a (010)-oriented orthorhombic TiO$_{2}$ surface (Pnma, No. 62) (3.8 Å film) was studied in hybrid DFT (HSE06), where its ionization energy equals 8.90 eV. In the lab, TiO2 (anatase, I41/amd) shows an ionisation energy of 7.3 eV (valence band maximum relative to vacuum).

monoclinic K$_{4}$NiPdAs$_{4}$ (C2/m, No. 12) was studied in PET-OMat-S (machine-learned potential), where its enthalpy of formation equals -0.44 eV atom⁻¹.

a (11$\bar{2}$0)-oriented trigonal InGaAlSb$_{3}$ surface (P3m1, No. 156) (6.6 Å film) was studied in hybrid DFT (HSE06), where its electron affinity (EA) equals 4.54 eV.

A $\mathrm{Ga_{Sn}}$ center in trigonal SnSi$_{3}$C$_{2}$Ge$_{2}$ (P3m1, No. 156) (1 in 4) was studied in r2SCAN+SOC (remark: doubtful: it includes the strain energy of another functional's geometry), where its ΔE$_{sub}$ equals -1.02 eV.

a (100)-oriented tetragonal Sr$_{2}$TiSnO$_{6}$ surface (I4/m, No. 87) (8.3 Å film) was studied in MACE-MPA-0 (machine-learned potential), where its surface energy γ equals 1.01 J m⁻².

Within DFT (PBEsol), a (110)-oriented orthorhombic PtAgCuZn surface (Pmm2, No. 25) (6.7 Å film) is found to have a density of states within about 0.2 eV of the Fermi energy of 0.442 states/eV per atom.

monoclinic AlGa$_{5}$P$_{3}$As$_{3}$ (Cm, No. 8) was studied in PET-MAD-S 1.6 (machine-learned potential), where its longitudinal sound velocity v$_{l}$ (polycrystalline) equals 5.406 km s⁻¹, its polycrystalline shear wave velocity equals 3.144 km s⁻¹ and its Debye temperature from elastic constants equals 373.3 K.

a (110)-oriented cubic CaB$_{6}$ surface (Pm$\bar{3}$m, No. 221) (11.7 Å film) was studied in DFT (LDA), where its work function equals 5.28 eV. Measurements on CaB6 (Pm-3m) find a work function of 2.86 eV (thermionic emission).